With r2SCAN meta-GGA, we obtain for the (111) face of cubic MgVRuIr intermetallic (#216) a specific surface energy of 2.83 J/m^2. Calculations on the (11-24) surface of quartz-type BPO4 (P3121) with r2SCAN meta-GGA yield a specific surface energy of 1.04 J/m^2. Calculations on triclinic LiLaNdSbO6 (#2) with r2SCAN meta-GGA yield a hole polaron level above the VBM of 1.87 eV and a hole self-trapping energy of 0.61 eV. Calculations on interstitial H in Pd2In3 (P-3m1) with r2SCAN meta-GGA yield a binding energy (BE) of one additional H atom of -0.72 eV, a ΔV_rel(H_i) of 4.2 Å³ and a change in total magnetization of the cell upon insertion of one H atom of 0.00 μ_B. Calculations on orthorhombic ordered InSb0.25As0.75 (#31) with r2SCAN+rVV10 yield a rigidity modulus of 26 GPa and an E-modulus of 68 GPa. Calculations on orthorhombic Na2Pt8P (sodium platinum phosphide) (#38) with r2SCAN meta-GGA yield a heat of formation of -0.33 eV/atom. Calculations on trigonal Ni8AlGe7Te8O48 (#149) with r2SCAN+U (remark: the magnetic order is undecided) yield a magnetic moment of 0.12 μ_B/atom. With r2SCAN meta-GGA, we obtain for rhombohedral TiPt6Sn intermetallic (#166) a magnetic moment of 0.00 μ_B/atom. Calculations on monoclinic LiAg3Ta4O12 (lithium silver tantalum oxide) (#6) with r2SCAN meta-GGA yield an average volume per atom of 11.9 Å^3/atom. With r2SCAN+rVV10, we obtain for monoclinic In3AsSe3 (#8) a mass per unit volume of 5.33 g/cm3, a formation energy with respect to competing phases of 18 meV atom⁻¹ and an atomization energy per atom of 3.30 eV/atom. With r2SCAN meta-GGA, we obtain for orthorhombic RuTeSe (#61) a r2SCAN high-frequency relative permittivity of 17.31. With r2SCAN meta-GGA, we obtain for cubic NaSr3SnSe3 (sodium strontium tin selenide) (#217) a heat of formation of -1.79 eV/atom. Calculations on trigonal Nb4N5 (niobium nitride) (#164) with r2SCAN meta-GGA yield a mass per unit volume of 7.74 g/cm3, a formation energy with respect to competing phases of 177 meV atom⁻¹, an atomization energy per atom of 6.59 eV/atom and a D(E_F) of 0.38 per eV per atom. Calculations on Cu24Al7Sb (Imm2) with r2SCAN meta-GGA yield an average volume per atom of 12.3 Å^3/atom. With r2SCAN meta-GGA, we obtain for orthorhombic ordered Cs0.5Li0.5BC7 (#51) a mass per unit volume of 2.52 g/cm3, a formation energy with respect to competing phases of 10 meV atom⁻¹, an atomization energy per atom of 6.87 eV/atom and a D(E_F) of 0.02 per eV per atom. Calculations on hexagonal Tl2O (thallium oxide) (#194) with r2SCAN+rVV10 yield a mass per unit volume of 10.47 g/cm3, a formation energy with respect to competing phases of 34 meV atom⁻¹ and an atomization energy per atom of 3.16 eV/atom. When Tl2O (R-3m) is measured, the cohesive energy is 2.69 eV per atom (heats of formation). When Tl2O (rhombohedral, R-3m) is measured, the density is 10.36 g/cm³. Calculations on orthorhombic SrPd5Sn3 intermetallic (#63) with r2SCAN+rVV10 yield an elongation of the Wulff polyhedron of 1.07, a Wulff shape flatness of 1.06, a percentage area of the main crystallographic form in the equilibrium habit of 18 %, an area-weighted mean surface energy from the Wulff construction of 1.20 J/m^2, a formation energy at a particle size of 5 nm of -0.416 eV/atom and a Wadell sphericity of the Wulff polyhedron of 0.96. With r2SCAN meta-GGA, we obtain for GaB6 (P-3m1) a magnetic moment of 0.00 μ_B/atom. With r2SCAN meta-GGA, we obtain for a phosphorus atom occupying a sulfur lattice site (P_S) in rhombohedral Li4Zn3S5 (lithium zinc sulfide) (#160) a room-temperature linewidth of the acceptor emission band of 0.48 eV. Calculations on LiIrO4 (Cmmm) with r2SCAN meta-GGA yield a rigidity modulus of 40 GPa and an E-modulus of 104 GPa. Calculations on cubic ordered Mg0.5Hg0.5Te (#216) with r2SCAN+rVV10 yield a bulk modulus B_0 of 41 GPa. Calculations on the (210) face of orthorhombic HfIrGe (hafnium iridium germanide) (#62) with r2SCAN meta-GGA yield an electron work function of 4.44 eV. Calculations on rhombohedral Rb3YTeO6 (#167) with r2SCAN meta-GGA yield a bulk modulus B_0 of 50 GPa. Calculations on AgCu2PS4 (Pmn21) with r2SCAN meta-GGA yield a bulk modulus B_0 of 77 GPa. Calculations on SrMg2F6 (P-31m) with r2SCAN meta-GGA yield a bulk modulus B_0 of 74 GPa. Calculations on monoclinic GaTe (#12) with HSE06+D3 yield a magnetic moment of 0.00 μ_B/atom. Calculations on cubic Ta3Ir intermetallic (#223) with DFT (PBEsol) yield a heat of formation of -0.48 eV/atom. With r2SCAN meta-GGA, we obtain for BaVO2(SeO3)F (Pbca) a heat of formation of -2.39 eV/atom. With r2SCAN meta-GGA, we obtain for Ba2CuTaNb2O10 (P4/mmm) a rigidity modulus of 27 GPa and an E-modulus of 76 GPa. With r2SCAN meta-GGA, we obtain for rhombohedral ThTaN3 (thorium tantalum nitride) (#167) a mass per unit volume of 11.54 g/cm3 and an atomization energy per atom of 7.34 eV/atom. Calculations on orthorhombic BaNiO2 (barium nickel oxide) (#63) with r2SCAN+U yield a mass per unit volume of 6.03 g/cm3 and a formation energy with respect to competing phases of 22 meV atom⁻¹. Calculations on tetragonal ScZr2Ga intermetallic (#123) with r2SCAN meta-GGA yield a calculated band-gap energy of 0.00 eV.